DFT results

crystal; system; functional; remark; formation energy relative to the as-built neutral site at charge 0 [eV]
a regular Si atom (as a self-trapping site) near the interface of La-doped HfO2/SiO2 on Si(001); 2.0 Å into the amorphous SiO2 from interface 4, the lower (001) face of Si against SiO2, at a site bonded to 4 O, Fermi level at the VBM of Si; HSE06 hybrid DFT; "one site in one model; not checked against measurements"; 0.00
regular Si atom (as a self-trapping site) near the interface of SiO2 on Si(001) (model 3); 4.1 Å into the amorphous SiO2 from interface 2, at a site bonded to 4 O, Fermi level at the VBM of Si; HISS; "one site in one model; not checked against measurements"; 0.00